Q: What does rev-vdW-DF2 give for P2Se3 (P-3m1, no. 164)?
A: The Hill-averaged shear modulus GH is 21.62 GPa, the E_VRH is 55.20 GPa, the elastic constant C11 is 120.8 GPa, the elastic constant C12 is 31.51 GPa and the elastic constant C13 is 15.69 GPa.

Q: What does GFN1-xTB (tight binding) give for Cu2ZnCl4 (I-42m, no. 121)?
A: The volume is 23.5 A^3/atom.

Task: estimate the PBEsol result for NbMoNiAl (F-43m) (remark: without LO-TO splitting).
Answer: maximum zone-center phonon frequency (no LO-TO splitting) 299 cm^-1

Task: estimate the GAM result for LaYO3 (R-3).
Answer: volume 16.6 A^3/atom

Q: What does rev-vdW-DF2 give for Rb6Cl2I3Br (C2, no. 5) (remark: doubtful: it includes the strain energy of another functional's geometry)?
A: The alloy formation enthalpy from the Immm parent compounds Rb3ClBr2 and Rb3ClI2 is 3.281 meV atom⁻¹.

Q: What does r2SCAN give for CuSiPS (R3m)?
A: The Debye temperature from elastic constants is 475.9 K.

Q: What does revTPSS give for TaNbAs2P2 (Cm, no. 8)?
A: The computed bandgap energy is 0.00 eV.

Task: estimate the HSE06 result for CsCl3 (R-3m, no. 166) (in the CsBr3 lattice).
Answer: computed bandgap energy 4.02 eV